Within r2SCAN with spin–orbit coupling, tetragonal Y₂Fe₃CoSi₄ [#115] is found to have an orbital moments (spins along c, Co) of 0.028 μB and an orbital moments (spins along a, Co) of 0.023 μB.

Within G0W0 and the Bethe-Salpeter equation, for the lowest exciton, which may be dark or indirect, InVO4 [Cmcm] (on the r2SCAN structure) is found to have a computed optical gap of 3.91 eV.

K3TiV2O8 [C2/m] was studied in HSE06, where its computed band gap equals 1.44 eV.

tetragonal SrMnCoP₂ [#119] was studied in r2SCAN with spin–orbit coupling, where its magnetic anisotropy constant equals 0.25 MJ/m³, its magnetic anisotropy energy equals 0.068 meV per magnetic atom, its magnetic anisotropy field equals 2.4 T, its magnetic hardness parameter equals 2.19 and its bound on the energy product equals 13 kJ/m³.

Experiment gives CuGaS1.5Se0.5 (alloy, I-42d) an optical gap of 2.14 eV (temperature not clearly stated, probably 77 K, absorption). Within GW (G0W0 from r2SCAN), Cu2Ga2SeS3 [C2] is found to have a computed least direct gap of 1.93 eV, a computed band gap with spin-orbit coupling of 1.93 eV and a computed least direct gap with spin-orbit coupling of 1.93 eV.

Within r2SCAN+rVV10 shifted to the HSE06 gap, tetragonal ordered FeSe₀.₅S₀.₅ [#99] is found to have a refractive index at long wavelengths of 2.84, an electronic permittivity of 8.21, a refractive index at 589 nm of 3.30, a birefringence at long wavelengths of 0.832, a birefringence at 589 nm of 1.445 and an onset of direct absorption at 1 per μm of 2.17 eV.

Within r2SCAN, trigonal SrIrV₂O₈ [#164] is found to have a Neel temperature of 104 K, a fastest magnon speed of 6.6 km/s and a slowest magnon speed of 1.7 km/s.

Mg3ZrPt4 [P4/mmm] was studied in r2SCAN, where its elastic constant (C11) equals 189 GPa.

Within r2SCAN, monoclinic Y₄PtBi [#11] is found to have a magnetic moment of 0.00 μB per atom.

Within r2SCAN, tetragonal LaPtAuIn₂ [#129] is found to have a field gradient Vzz (Au) of -5.50 ×10²¹ V/m², a field gradient's asymmetry (Au) of 0.00, a quadrupole coupling size (Au) of 72.8 MHz and a highest NQR line (Au) of 36.4 MHz.

Within r2SCAN+rVV10, trigonal AsTeCl [#156] is found to have a rms displacement along one axis at 0 K (As) of 0.046 Å, a rms displacement along one axis at 0 K (Te) of 0.040 Å and a rms displacement along one axis at 0 K (Cl) of 0.065 Å.

LiI [Fm-3m] was studied in PBE0, where its highest phonon at Γ with LO-TO splitting equals 277 cm⁻¹ and its LO phonon at Γ equals 277 cm⁻¹.

Within r2SCAN+rVV10, (O2)RhF6 [P-1] is found to have a universal anisotropy index of 0.79.

orthorhombic NbMnNiIr [#47] was studied in r2SCAN, where its field gradient Vzz (Ir) equals -6.56 ×10²¹ V/m², its field gradient's asymmetry (Ir) equals 0.54, its quadrupole coupling size (Ir) equals 129 MHz and its highest NQR line (Ir) equals 67.8 MHz.

rhombohedral NiOsF₆ [#148] was studied in r2SCAN+U, where its field gradient Vzz (Os) equals 44.0 ×10²¹ V/m² and its field gradient's asymmetry (Os) equals 0.08.

quaternary Heusler TaFeCoAl was studied in r2SCAN with spin–orbit coupling, where its orbital moments (spins along c, Fe) equals 0.037 μB and its orbital moments (spins along a, Fe) equals 0.029 μB.

Within r2SCAN with spin–orbit coupling, tetragonal ScHfFeCo [#99] is found to have a magnetic anisotropy constant of 0.83 MJ/m³ and a magnetic anisotropy energy of 0.16 meV per magnetic atom.

the a-SrO–1L-MoSe₂ interface was studied in r2SCAN (remark: a learned potential made the glass; this method failed its lab check), where its insulator density equals 4.264 g/cm³ and its insulator's optical permittivity equals 3.365.

La2CrRh3As4 [P-4m2] was studied in r2SCAN with spin–orbit coupling, where its orbital moments (spins along c, La) equals -0.006 μB, its orbital moments (spins along c, Cr) equals -0.011 μB and its orbital moments (spins along a, Cr) equals 0.002 μB.

Within r2SCAN, Ir-193 Mossbauer data on orthorhombic Ca₃Ir₂Ga₂ [#57] is found to have a quadrupole splitting (Ir) of -4.71 mm/s, a field gradient Vzz (Ir) of -27.5 ×10²¹ V/m² and a field gradient's asymmetry (Ir) of 0.83.

A gallium dopant on a germanium site (Ga_{Ge}) in cubic Sc₂GeSe₄ [#227] was studied in DD-RSH-CAM (remark: further charges may be stable), where its transition level above valence band (+1/-1) equals 0.83 eV and its transition level below conduction band (+1/-1) equals 0.44 eV.

Within r2SCAN+U shifted to the HSE06 gap, monoclinic CrTa₂O₆ [#12] is found to have an onset of direct absorption at 10 per μm of 3.49 eV.

Sc5CoRh4 [P4/mmm] was studied in r2SCAN with spin–orbit coupling, where its magnetic anisotropy constant equals -0.015 MJ/m³ and its magnetic anisotropy energy equals -0.015 meV per magnetic atom.

FeCl6 [P-1] was studied in r2SCAN+U+rVV10, where its electron density of states mass equals 9.5 m_e, its effective density of conduction states at 300 K equals 7.3e+20 per cm³, its distance to the next conduction band of its spin equals 1.02 eV, its hole mass equals 2.4 m_e, its hole density of states mass equals 2.4 m_e and its effective density of valence states at 300 K equals 9e+19 per cm³.

Within r2SCAN with HSE06 band edges, Al on Ti's site in Ga4TiO8 [C2/m] (in the growth that favours it most) (remark: further charges may be stable) is found to have a formation energy with Fermi level in mid gap of 0.74 eV.

Within r2SCAN with HSE06 band edges, Pb on Bi's site in Bi3Al5O12 [Ia-3d] (in the growth that favours it most) is found to have a formation energy with Fermi level at valence band top (charge +1) of -0.24 eV and a formation energy with Fermi level at valence band top (charge 0) of 0.76 eV.

Within HSE06 with spin–orbit coupling, tetragonal ordered Ba₀.₂Sr₀.₈Te [#139] is found to have a undoped conductivity over relaxation time (a, 900 K) of 2.3e-05 ×10¹⁸ per Ω m s and a undoped conductivity over relaxation time (c, 900 K) of 1.4e-05 ×10¹⁸ per Ω m s.

Within r2SCAN+rVV10, orthorhombic hydrogen iodate [#19] (T = 300 K) is found to have a frequency below which heat is carried (90%) of 167 cm-1.

orthorhombic ruthenium diboride (001) grown on rhombohedral lithium niobate (112̄0) was studied in r2SCAN+rVV10, where its interface dipole equals -1.63 eV.

monoclinic Ni₂Pd₃Pt [#12] was studied in r2SCAN, where its field gradient Vzz (Pt) equals 4.44 ×10²¹ V/m² and its field gradient's asymmetry (Pt) equals 0.90.

Within r2SCAN+rVV10, Sr(H2PO2)2 [C2/c] (at 300 K) is found to have a lattice thermal conductivity within one 100 nm grain (a) of 0.76 W/(m K), a lattice thermal conductivity within one 100 nm grain (b) of 3.4 W/(m K) and a lattice thermal conductivity within one 100 nm grain (c) of 3.4 W/(m K).

Within r2SCAN with HSE06 band edges, interstitial B in LiBO2 [I-42d] (in the growth that favours it most) (remark: further charges may be stable) is found to have a formation energy with Fermi level at valence band top (charge +3) of -6.80 eV, a formation energy with Fermi level at valence band top (charge +1) of 0.29 eV, a formation energy with Fermi level at valence band top (charge 0) of 6.24 eV, a formation energy with Fermi level at valence band top (charge -1) of 11.67 eV, a formation energy with Fermi level at valence band top (charge -2) of 19.01 eV and a formation energy with Fermi level at valence band top (charge -3) of 27.01 eV.